DFT results

GGA-PBEsol run on cubic PbZrO3 in Pm-3m finished: Voigt–Reuss–Hill shear modulus = 82.28 GPa, E_VRH = 212.5 GPa, stiffness matrix element C11 = 327.3 GPa, stiffness matrix element C12 = 91.23 GPa, stiffness matrix element C44 = 64.41 GPa [expt.: C11 212 GPa (cubic perovskite, single crystal, paraelectric phase, 151 K above Tc, slightly clamped, Brillouin light scattering), C44 71.3 GPa (cubic perovskite, single crystal, paraelectric phase, about 151 K above the antiferroelectric transition, Brillouin light scattering)]
GFN1-xTB (tight binding) run on Ga-Pt compound GaPt7 in Fm-3m finished: Voigt–Reuss–Hill shear modulus = 6.53 GPa, E_VRH = 19.37 GPa, stiffness matrix element C11 = 213.6 GPa, stiffness matrix element C12 = 168.8 GPa, stiffness matrix element C44 = 1.88 GPa, isotropic Poisson ratio (VRH) = 0.482